When alpha-zinc metaphosphate is calculated with r²SCAN, the mean Zn on-site force constant is 147 N/m, the mean P on-site force constant is 1017 N/m and the mean O on-site force constant is 392 N/m.